Simulation summary

At the PBEsol+SOC level, Mg₄VO₅ [I4/m] (parallel spins) shows a net magnetic moment μ of 0.30 Bohr magnetons per atom.

At the GGA-PBEsol level, Pt₅Ni₄Co [P4/mmm] (strained +3.6% in shear between [110] and [001]) shows a net magnetic moment μ of 0.59 Bohr magnetons per atom.

According to GGA-PBEsol, Rb₂CaMn₂Te₄ [C2/m] has a net magnetic moment μ of 0.00 Bohr magnetons per atom.

At the optB88-vdW level, TiMnTe4 [C2/m] shows a net magnetic moment μ of 0.54 Bohr magnetons per atom.

At the LDA (VWN) level, Ru4CoAu4 [I4/mmm] (-3.6% biaxial strain in the (100) plane) shows a net magnetic moment μ of 0.28 Bohr magnetons per atom.

According to PBEsol+SOC, MnPt₂Al [Cmmm] (remark: not the ground state) has a net magnetic moment μ of 1.01 Bohr magnetons per atom.

According to AM05, ScNbMnFe [P4₂/mmc] ((001) plane strained biaxially by +1.5%) has a net magnetic moment μ of 0.13 Bohr magnetons per atom.

At the r²SCAN+rVV10 level, MnWS₂Se₂ [P-3m1] shows a net magnetic moment μ of 0.51 Bohr magnetons per atom.

At the GGA-PBEsol level, Cu6AlGaPtO8 [F-43m] shows a net magnetic moment μ of 0.29 Bohr magnetons per atom.

At the HSE03 level, Pd3Mn7 [C2/m] shows a net magnetic moment μ of 2.91 Bohr magnetons per atom.

At the TM level, Co₄NiCu₃ [R-3m] shows a net magnetic moment μ of 0.92 Bohr magnetons per atom.

At the r²SCAN+rVV10 level, RuCo3Ni3 [R3m] shows a net magnetic moment μ of 1.21 Bohr magnetons per atom.

According to HSE, UPdSb2 [P4/nmm] (+3% biaxial strain in the (001) plane, other dimensions held) has a net magnetic moment μ of 0.00 Bohr magnetons per atom.

At the r²SCAN level, Hf₈FeCoZn₂ [I4/mmm] shows a net magnetic moment μ of 0.11 Bohr magnetons per atom.

At the r²SCAN level, Mn₂FeAs [F-43m] (uniaxial strain ε = +1% along [111]) (remark: doubtful) shows a net magnetic moment μ of 0.75 Bohr magnetons per atom.

At the HSE level, BiFe₂F₉ [P321] (remark: not the ground state) shows a net magnetic moment μ of 0.83 Bohr magnetons per atom.

According to GGA-PBEsol, CaFeIrGe₂ [F222] (I-4m2 ordered phase) (remark: doubtful: it relaxed to a cell whose proportions differ from the given one's by over 8%) has a net magnetic moment μ of 0.16 Bohr magnetons per atom.

According to GAM, VRu₄Ge₃ [I4/mmm] has a net magnetic moment μ of 0.12 Bohr magnetons per atom.

At the r²SCAN level, SnReSe₄ [P2/m] shows a net magnetic moment μ of 0.31 Bohr magnetons per atom.

At the r²SCAN level, Rb₃CrO₈ [I-42m] shows a net magnetic moment μ of 0.08 Bohr magnetons per atom.

At the HSE level, Fe₄Pt₄Ni [I4/mmm] shows a net magnetic moment μ of 1.74 Bohr magnetons per atom.

At the r²SCAN level, Ni₃Cd [Pmm2] (fixed Ni₃Ag cell) shows a net magnetic moment μ of 0.37 Bohr magnetons per atom.

According to HISS, ScCu₂O₄ [I4₁/a] (fixed GdCu₂O₄ cell) has a net magnetic moment μ of 0.14 Bohr magnetons per atom.

At the DFT-LDA level, Fe₆SiC₂F₆ [P-31m] (fixed Ti₆SiC₂F₆ cell) shows a net magnetic moment μ of 1.06 Bohr magnetons per atom.